DFT results

[DFT (r2SCAN)] niobium trialuminide [I4/mmm], D022, uniaxial [100] tension under a fixed hydrostatic pressure of 4 GPa, all other stress components relaxed, stress and strain taken as increments from the hydrostatic state (remark: past the first instability in r2SCAN): length of the most stretched Nb–Al bond at 15% tensile strain = 3.062 Å, length of the most stretched Nb–Al bond at 16.2% tensile strain = 3.085 Å, length of the most stretched Nb–Al bond at 17.5% tensile strain = 3.119 Å